Crystal; System; Method; Remark; Result
Ca and Si co-doped wurtzite AlN (8.33% and 8.33% of cation sites, respectively); (0001) layer, -2% biaxial strain, one quasi-random Al₄₀Ca₄Si₄N₄₈ structure, lowest polarization-inversion path found with no constraint on the path, 48 formula units; DFT-LDA; not checked against measurements; ΔEsw (switching barrier) 85.7 meV per formula unit
polar orthorhombic (Pca21) HfO2 with Sc on 3.12% of the cation sites and F on 1.56% of the anion sites; stress-free, one quasi-random Hf31ScO63F cell, lowest unconstrained path found for polarization reversal in 32 formula units; DFT-LDA; not checked against measurements; ΔEsw (switching barrier) 57.7 meV per formula unit
aluminum- and silicon-doped Pca2_1 Hf₀.₅Zr₀.₅O₂ with the two dopants on 6.25% and 3.12% of the cation sites respectively and 1.56% of the O sites vacant for charge compensation; cell relaxed to zero stress, single Zr₁₅Hf₁₄Al₂SiO₆₃ SQS, all units switched together through Pbcm, oxygen penetrating the cation planes; DFT-LDA; "not checked against measurements; the polar phase is strongly distorted"; "ΔEsw (switching barrier) 151.4 meV per formula unit; reaction energy of polarization switching, E_final − E_initial, without dopant rearrangement 21.6 meV per formula unit; ferroelectric polarization Ps along c, half of the total reversal 2P_s 79.8 μC/cm2"
polar orthorhombic (Pca21) ZrO2 with Ga on 6.25% of the cation sites and Ta on 6.25% of the cation sites; stress-free, one quasi-random Zr28Ga2Ta2O64 cell, lowest unconstrained path found for polarization reversal in 32 formula units; HSE06 on r2SCAN+rVV10 geometries; not checked against measurements; ΔEsw (switching barrier) 12.4 meV per formula unit
wurtzite AlN with Hf on 18.8% of the cation sites and compensating vacancies on 6.25% of the cation sites; stress-free, one quasi-random Al36Hf9N48 cell, lowest unconstrained path found for polarization reversal in 48 formula units; GGA-PBEsol; not checked against measurements; ΔEsw (switching barrier) 52.4 meV per formula unit
Mg and Ta co-doped wurtzite AlN (16.7% and 8.33% of cation sites, respectively); (0001) layer, -2% biaxial strain, one quasi-random Al₃₆Mg₈Ta₄N₄₈ structure, lowest polarization-inversion path found with no constraint on the path, 48 formula units; r2SCAN meta-GGA; not checked against measurements; ΔEsw (switching barrier) 86.0 meV per formula unit
ZrO₂:(Y,Nb) in the polar Pca2₁ phase, on 6.25% and 6.25% of cation sites respectively; ε = -2% (biaxial), (001) film, Zr₂₈Y₂Nb₂O₆₄ SQS supercell, uniform P reversal along the tetragonal-mediated path; DFT-LDA; not checked against measurements; "ΔEsw (switching barrier) 29.4 meV per formula unit; reaction energy of polarization switching, E_final − E_initial, without dopant rearrangement -3.5 meV per formula unit; ferroelectric polarization Ps along c, half of the total reversal 2P_s 61.2 μC/cm2"
Be and Sn co-doped wurtzite GaN (16.7% and 16.7% of cation sites, respectively); σ = 0, Ga₃₂Be₈Sn₈N₄₈ SQS (one configuration), homogeneous P reversal, wurtzite → h-BN-like → inverted wurtzite; r2SCAN+rVV10; not checked against measurements; "ΔEsw (switching barrier) 396.7 meV per formula unit; reaction energy of polarization switching, E_final − E_initial, without dopant rearrangement 0.8 meV per formula unit; ferroelectric polarization Ps along c, half of the total reversal 2P_s 133.7 μC/cm2"
polar orthorhombic (Pca21) HfO2 with Mg on 3.12% of the cation sites and compensating vacancies on 1.56% of the O sites; (111) film at -2% biaxial strain, one quasi-random Hf31MgO63 cell, uniform polarization reversal with the polar and spacer layers swapping roles; HSE06 on r2SCAN+rVV10 geometries; not checked against measurements; ΔEsw (switching barrier) 50.9 meV per formula unit
wurtzite Al₀.₆₇Sc₀.₃₃N with 8.33% Gd on the cation sublattice; σ = 0, Al₂₈Sc₁₆Gd₄N₄₈ SQS (one configuration), homogeneous P reversal, wurtzite → h-BN-like → inverted wurtzite; GGA-PBEsol; not checked against measurements; "ΔEsw (switching barrier) 72.6 meV per formula unit; reaction energy of polarization switching, E_final − E_initial, without dopant rearrangement 4.7 meV per formula unit"
wurtzite-type GaN; (0001) layer, +3% biaxial strain, lowest polarization-inversion path found with no constraint on the path, 48 formula units; HSE06 on r2SCAN+rVV10 geometries; not checked against measurements; ΔEsw (switching barrier) 101.6 meV per formula unit
polar orthorhombic (Pca21) HfO2 with Al on 12.5% of the cation sites and Ta on 12.5% of the cation sites; stress-free, one quasi-random Hf24Al4Ta4O64 cell, uniform polarization reversal through the tetragonal structure; HSE06 on r2SCAN+rVV10 geometries; "not checked against measurements; the tetragonal structure is no minimum here, so the path may pass by others"; ΔEsw (switching barrier) 32.8 meV per formula unit